Computed values

According to DFT (r2SCAN), orthorhombic K4ZnSb2 [C2221] has a calculated minimum direct energy gap of 1.436 eV.